compound, space group, case, functional, surface energy [J/m2]
copper magnesium oxide CuMg4O5, Pnnm, (310) face, r2SCAN+U, 1.09
LiCoGa2 intermetallic, Fm-3m, (210) face, r2SCAN+rVV10, 1.49